A C atom (in C2H5Zn; bonded to 2 H, C and Zn) of the adsorbed product of the step O-H* + ZnEt2 → O-ZnEt* + C2H6 on hydroxylated monoclinic HfO$_2$ ($\bar{1}$11) facet with 2.3 terminal OH and 2.3 μ-OH groups per nm² (coverage 0.76 per nm²) was studied in HSE06 ΔSCF on r2SCAN+rVV10 geometries (remark: its lab check passed, but had no case like this; the product may have lower forms), where its BE(C 1s) relative to E$_{vac}$ of the surface prior to adsorption (single-line experimental calibration) equals 288.67 eV.